SnPb3Te2S2 (P4/mmm) / LDA (VWN) (remark: doubtful: it includes the strain energy of another functional's geometry) / enthalpy of mixing ΔH_mix from the P4/mmm end members Pb3SnS4 and Pb3SnTe4 86.29 meV atom⁻¹
Al6NbTa (C2/m), neutral Ta on the Al site (next to 8 Al, 1 Nb and 3 Ta), calculated in a cell of 24 atoms / DFT-PBE / density of states N(E) averaged over approximately E_F ± 0.4 eV 0.314 states/eV per atom
(11-20)-oriented AlInAsSb surface (R3m), film thickness 6.6 Å / DFT-HSE06 / EA 4.45 eV
NbTa2N3 (R32), Hf at the Ta position, 1 in every 8 substituted / DFT-PBE (remark: doubtful: it includes the strain energy of another functional's geometry) / substitution energy E_sub -0.42 eV
Ta3WSi2 (C2) / DFT-PBEsol (remark: doubtful: the average over energy may be far from the value at the Fermi level itself, and can even change the other way) / density of states N(E) averaged over approximately E_F ± 0.4 eV 0.630 states/eV per atom
BiSb3STe5 (Cm), sheet, 2 layers thick / DFT (LDA) (remark: doubtful) / VBM depth below vacuum 4.78 eV
ZrHf2Se4Te2 (C2/m) / r2SCAN+D3(BJ) / enthalpy of formation -1.37 eV per atom
Nb (Im-3m) / DFT-PBEsol (remark: doubtful) / density of states N(E) averaged over approximately E_F ± 0.4 eV 1.389 states/eV per atom
SnPb4Se4Te (R3m), Br at the Se position (site 3 of 4), with 8.33% bromine / DFT-PBE / calculated HOMO-LUMO gap 0.000 eV
(100)-oriented Ge4Si surface (C2/m), H-capped slab of thickness 5.8 Å / PET-OMat-S (machine-learned potential) / surface energy γ relative to the bulk crystal and gas-phase H2 0.292 J/m²
BiSb3S3Te3 (Cm) / PBE+D3(BJ) / cell volume per atom 27.5 A^3/atom
ZrSe2 (Pca21) / DFT-PBE / cell volume per atom 23.6 A^3/atom
HgCdSe2 (P3m1), neutral Hg on the Cd site, calculated in a cell of 36 atoms / r2SCAN0 / calculated largest gap near E_F 1.456 eV / calculated HOMO-LUMO gap 1.456 eV
W2VNb (P2/m), Re at the W position (next to 4 V and 4 W), with 25% rhenium / DFT-PBEsol / density of states N(E) averaged over approximately E_F ± 0.4 eV 0.637 states/eV per atom
AlIn3O6 (Cm) / DFT-PBE / harmonic average of the effective mass of holes over crystal directions 1.661 m_0
Au (gold) (Im-3m), (110) facet, film thickness 9.2 Å / WC / density of states N(E) averaged over approximately E_F ± 0.2 eV 0.309 states/eV per atom